DFT results

* diamond cubic Si in Fd-3m, Al on Si's site next to Al on Si's site, charge -1, spin 1/2, about D3d symmetry, nucleus: Si with 4 Si at 2.36 Å, 4.37 Å from the atom with the most spin, mean of 6 alike: DD-PBE0 on HSE06 geometries (remark: the isotropic part lacks core polarization) isotropic ²⁹Si hyperfine coupling a 1.38 MHz, axial ²⁹Si hyperfine coupling b (A∥ = a + 2b) -0.19 MHz